First-principles data

According to HSE06, tetragonal Ca<sub>2</sub>La<sub>4</sub>Pd<sub>3</sub>Pt<sub>3</sub> (I4/mmm) has a calculated VBM–CBM gap of 0.0 eV.

At the PBEsol level, TiNbAlN (P-6m2) shows an electrical resistivity at 300 K of 23 micro-ohm cm.

At the PBEsol level, tetragonal Sc<sub>2</sub>VZn (P4/mmm) (remark: not the ground state; doubtful) shows an electronic DOS in a window of about ±0.2 eV centered on the Fermi energy of 1.188 states/eV per atom, an average v<sub>F</sub> of 2.248 10⁵ m/s, a polycrystalline shear modulus in the Voigt-Reuss-Hill approximation of 42.23 GPa, a VRH Young's modulus of 109.2 GPa, a second-order elastic constant C<sub>11</sub> of 134.7 GPa and a second-order elastic constant C<sub>12</sub> of 42.91 GPa.

According to rMS-RPBEl, Sc2CH2 (P-3m1) (+1% biaxial strain in the (0001) plane) has an electronic DOS in a window of about ±0.2 eV centered on the Fermi energy of 0.121 states/eV per atom, an E<sub>strained</sub> − E<sub>unstrained</sub> of 1.654 meV atom⁻¹ and an average in-plane stress (tensile positive) of 2.643 GPa.